When Ti<sub>4</sub>N (Pm-3m, cubic) is calculated with r²SCAN, the bulk modulus is 164 GPa.

When the (310) surface of NbHf<sub>2</sub>Ge<sub>2</sub> (P4/mbm, tetragonal) is calculated with r2SCAN+rVV10, the surface energy γ is 2.46 J m-2.

We ran r²SCAN on Li2Sn (Cmcm) and found that its crystal density is 3.85 g/cm3, its energy relative to competing phases is 34 meV/atom, its atomization energy per atom is 2.52 eV atom⁻¹ and its N(E<sub>F</sub>) is 0.25 per eV per atom.

We ran PBEsol on Y<sub>3</sub>SiN<sub>2</sub> (P6<sub>3</sub>/mmc, hexagonal) and found that its computed energy gap is 0.00 eV.